First-principles data

tetragonal Al2Rh4MnCr (space group P4/mmm, no. 123) was studied in SevenNet-l3i5 (machine-learned potential), where its bulk elastic modulus equals 195 GPa.
Within DFT-PBEsol, tetragonal SnHgBeSe4 (space group I-4, no. 82) is found to have a bulk elastic modulus of 38 GPa.
Within MACE-MPA-0 (machine-learned potential), cubic AlNi4W (space group F-43m, no. 216) (on the lattice of WMn4Al) is found to have a bulk elastic modulus of 186 GPa.
Within PET-OMat-S (machine-learned potential), orthorhombic CdAg2GeSeTe3 (space group Aem2, no. 39) (Cm order with 42% unlike pairs) is found to have a bulk elastic modulus of 39 GPa.